Calculated properties

transition-state theory on optB88-vdW//r2SCAN+rVV10 gives the reaction [C8H18O3P]H* + Ru(EtCp)2 → [C8H18O3P]Ru(EtCp)* + EtCpH (Ru(EtCp)2 = bis(ethylcyclopentadienyl)ruthenium) at a full inhibitor layer of octylphosphonic acid (bound by OctPO3H2 → PC8H18O3* + ½ H2; 5.7 per nm²) on bare Ru(0001) (1.57 nm² cell, gas at 10 Pa) (remark: not checked against measurements; a lower path may exist; an inhibitor lifts off the surface, over an unknown barrier; from a constrained structure, not a true saddle; the final products' energy is unknown; with estimated vibrations) a log10 of the net rate per site in s⁻¹ at 150 °C, ignoring competing reactions of -133.7, a log10 of the net rate per site in s⁻¹ at 250 °C, ignoring competing reactions of -108.4 and a log10 of the net rate per site in s⁻¹ at 350 °C, ignoring competing reactions of -91.2.

transition-state theory on HSE06-D3(BJ)//r2SCAN+rVV10 gives H2 adsorbed on amorphous HfO2 at an OH density of 6.7 per nm² on which Ru(dmpd)2 has reacted with a surface O-H* to give O-Ru(dmpd)* and Hdmpd (1.19 nm² of surface per supercell) (remark: not checked against measurements; one patch of a glass that a learned potential made; the precursor's own reaction is doubtful) an Arrhenius desorption activation energy of the intact molecule at 250 °C of 0.27 eV, a log10 of the molecular desorption rate constant in s⁻¹ at 150 °C of 12.2 and a log10 of the molecular desorption rate constant in s⁻¹ at 250 °C of 12.9.

transition-state theory on optB88-vdW//r2SCAN+rVV10 predicts that the reaction MoO2Br2 → MoO2Br* + Br* at a full inhibitor layer of butanethiol (bound by BuSH → C4H9S* + ½ H2; 6.1 per nm²) on bare W(110) (1.48 nm² cell, gas at 10 Pa) (remark: not checked against measurements; from a constrained structure, not a true saddle; the adsorbed precursor is ionized, so this holds only at about one per cell; the inhibitors move aside, over an unknown barrier; the top may be a constrained point on the way into the layer; with estimated vibrations) has a log10 of the net rate per site in s⁻¹ at 250 °C, ignoring competing reactions of -23.3, a log10 of the net rate per site in s⁻¹ at 400 °C, ignoring competing reactions of -18.3 and a log10 of the net rate per site in s⁻¹ at 550 °C, ignoring competing reactions of -15.1.

transition-state theory on r2SCAN+rVV10 gives the reaction Ru(EtCp)2 → C14H17Ru* + H* (by C-H scission; Ru(EtCp)2 = bis(ethylcyclopentadienyl)ruthenium) at a full inhibitor layer of butylphosphonic acid (bound by BuPO3H2 → PC4H10O3* + ½ H2; 5.4 per nm²) on bare Co(0001) (1.47 nm² cell, gas at 10 Pa) (remark: not checked against measurements; a structure isn't fully relaxed; a surface atom is drawn up, over an unknown barrier; from a constrained structure, not a true saddle; the inhibitors move aside, over an unknown barrier; with estimated vibrations) a lg(A/s⁻¹) for the forward reaction of the adsorbed reactant, T = 250 °C of 13.1 and a log10 k_fwd (k_fwd in s⁻¹, adsorbed reactant) at 250 °C of -33.6.

transition-state theory on optB88-vdW//r2SCAN+rVV10 gives the reaction InMe3 → InMe2* + Me* (InMe3 = trimethylindium) at a full inhibitor layer of aniline (bound by aniline → C6H6N* + ½ H2; 4.5 per nm²), less one molecule per cell, on bare TiN(100) (1.78 nm² cell, gas at 10 Pa) (remark: not checked against measurements; its electronic state is in doubt; the product can fall back, so it assumes a further step that takes 1 s; with estimated vibrations) a log10 of the net rate per site in s⁻¹ at 150 °C, ignoring competing reactions of -11.8, a log10 of the net rate per site in s⁻¹ at 250 °C, ignoring competing reactions of -12.3 and a log10 of the net rate per site in s⁻¹ at 350 °C, ignoring competing reactions of -12.6.

rev-vdW-DF2//r2SCAN+rVV10 predicts that MoO2Cl2 adsorbed on a full inhibitor layer of butanethiol (bound by BuSH → C4H9S* + ½ H2; 5.0 per nm²) on 0.50 ML O/Mo(110) in the (2×1) phase (3-fold hollow sites) (1.82 nm² of surface per supercell) (remark: not checked against measurements) has an energy change on adsorption of the intact molecule (negative if bound) of -0.58 eV.

ωB97M-V//r2SCAN+rVV10 gives the reaction O-[C3H9Si]* + Y(MeCp)3 → O-Y(MeCp)2* + [C3H9Si]MeCp (Y(MeCp)3 = tris(methylcyclopentadienyl)yttrium) at a full inhibitor layer of (dimethylamino)trimethylsilane (bound by SiMe3(NMe2) + H* → SiC3H9* + C2H7N; 2.8 per nm²), less one molecule per cell, on amorphous SiO2 surface with an OH density of 4.1 nm⁻² (1.45 nm² of surface per supercell) (remark: not checked against measurements; one patch of a glass that a learned potential made; the slab has a lower form) an energy change of reaction from isolated reactants to adsorbed products of 0.12 eV and an overall reaction energy, separated reactants to separated products of 0.23 eV.

transition-state theory on optB88-vdW//r2SCAN+rVV10 gives the reaction N-H* + Co(iPr-amd)2 → N-Co(iPr-amd)* + HiPr-amd (Co(iPr-amd)2 = bis(N,N'-diisopropylacetamidinato)cobalt) on amorphous Si3N4 with 4.3 NH2 and 4.3 NH per nm² (2.33 nm² cell, gas at 10 Pa) (remark: not checked against measurements; its edge-sharing tetrahedra may be unusually reactive; one patch of a glass that a learned potential made; the slab has a lower form) an Ea for desorption of the gaseous product (Arrhenius, 250 °C) of 1.15 eV and a log10 k in s⁻¹ for the product desorption step at 250 °C of 8.2.

rev-vdW-DF2//r2SCAN+rVV10 predicts that the reaction Ru(tmm)(CO)3 → Ru(tmm)(CO)2* + CO (Ru(tmm)(CO)3 = tricarbonyl(trimethylenemethane)ruthenium) at a full inhibitor layer of butylphosphonic acid (bound by BuPO3H2 + OH* → PC4H10O3* + H2O; 3.4 per nm²) on a-MoO3 with 4.1 OH/nm² (Mo native oxide model) (1.46 nm² of surface per supercell) (remark: not checked against measurements; one patch of a glass that a learned potential made) has an energy change of reaction from isolated reactants to adsorbed products of 1.21 eV.

transition-state theory on HSE06-D3(BJ)//r2SCAN+rVV10 gives the reaction MoCl5 → MoCl4* + Cl* at a full inhibitor layer of benzoic acid (bound by PhCOOH + OH* → C7H5O2* + H2O; 4.5 per nm²) on amorphous Al2O3 with 7.2 OH per nm² (1.11 nm² cell, gas at 10 Pa) (remark: not checked against measurements; from a constrained structure, not a true saddle; its electronic state is in doubt; one patch of a glass that a learned potential made; the final products' energy is unknown; the slab has a lower form; with estimated vibrations) a log10 of the net rate per site in s⁻¹ at 250 °C, ignoring competing reactions of -43.4, a log10 of the net rate per site in s⁻¹ at 400 °C, ignoring competing reactions of -34.3 and a log10 of the net rate per site in s⁻¹ at 550 °C, ignoring competing reactions of -28.5.

r2SCAN+rVV10 gives the reaction Ta(NtBu)(NMe2)3 → C10H26N4Ta* + H* (by C-H scission; Ta(NtBu)(NMe2)3 = (tert-butylimido)tris(dimethylamido)tantalum) at a full inhibitor layer of aniline (bound by aniline → C6H6N* + ½ H2; 5.4 per nm²), less one molecule per cell, on pristine Cu(111) (1.48 nm² of surface per supercell) (remark: not checked against measurements) an energy of the transition state with respect to the separated reactants of 1.17 eV, an activation barrier from the adsorbed state of 1.87 eV and an increase in TS energy caused by the inhibitor, relative to the uninhibited surface, each at its best site of 2.18 eV.

transition-state theory on r2SCAN+rVV10 predicts that the reaction [C2H5O]* + Ru(tmm)(CO)3 → [C2H5O]Ru(tmm)(CO)2* + CO (Ru(tmm)(CO)3 = tricarbonyl(trimethylenemethane)ruthenium) at a full inhibitor layer of ethanol (bound by EtOH + OH* → C2H5O* + H2O; 4.5 per nm²) on hydroxylated m-ZrO2(-111), bridging OH coverage 4.5 nm⁻² (1.33 nm² supercell, gas pressure 10 Pa) (remark: not checked against measurements; an unconfirmed saddle; with estimated vibrations) has a log10 of the net rate per site in s⁻¹ at 150 °C, ignoring competing reactions of -22.5, a log10 of the net rate per site in s⁻¹ at 250 °C, ignoring competing reactions of -18.4 and a log10 of the net rate per site in s⁻¹ at 350 °C, ignoring competing reactions of -15.5.

transition-state theory on ωB97M-V//r2SCAN+rVV10 gives the reaction Ge-H* + HfCl4 → Ge-HfCl3* + HCl on Ge(100)-(2×1), with one H on each dimer atom (1.28 nm² cell, gas at 10 Pa) (remark: r2SCAN+rVV10 missed its lab check on sticking probabilities; with estimated vibrations) a log10 of the net rate per site in s⁻¹ at 150 °C, ignoring competing reactions of -12.3, a log10 of the net rate per site in s⁻¹ at 250 °C, ignoring competing reactions of -9.8, a log10 of the net rate per site in s⁻¹ at 350 °C, ignoring competing reactions of -8.1 and a log10 of the net rate per site in s⁻¹ at 450 °C, ignoring competing reactions of -6.9.

transition-state theory on r2SCAN+rVV10 predicts that the reaction Si-H* + MoCl5 → Si-Cl* + MoHCl4 at a full inhibitor layer of (dimethylamino)trimethylsilane (bound by SiMe3(NMe2) + H* → SiC3H9* + C2H7N; 3.4 per nm²) on (OH + H)/Si(100)-(2×1) (1 OH and 1 H per dimer, all OH on the same side of the row) (1.18 nm² supercell, gas pressure 10 Pa) (remark: not checked against measurements; from a constrained structure, not a true saddle; the final products' energy is unknown; with estimated vibrations) has a log10 of the net rate per site in s⁻¹ at 250 °C, ignoring competing reactions of -31.9, a log10 of the net rate per site in s⁻¹ at 400 °C, ignoring competing reactions of -24.8 and a log10 of the net rate per site in s⁻¹ at 550 °C, ignoring competing reactions of -20.3.

transition-state theory on r2SCAN+rVV10 gives the reaction C3H9Si* + H2O → C3H10OSi + H* at a full inhibitor layer of (dimethylamino)trimethylsilane (bound by SiMe3(NMe2) + H* → SiC3H9* + C2H7N; 2.8 per nm²) on wurtzite CoO(0001) with 5.7 bridging OH per nm² (a model of native cobalt oxide) (1.40 nm² supercell, gas pressure 10 Pa) (remark: this method missed its lab check on layers' densities and losses; a higher saddle may lie on the way; a lower path may exist; includes a rearrangement of the surface; the saddle covers only part of the step; with estimated vibrations) a lg(A/s⁻¹) for the forward reaction of the adsorbed reactant, T = 250 °C of 12.8 and a log10 k_fwd (k_fwd in s⁻¹, adsorbed reactant) at 250 °C of -0.7.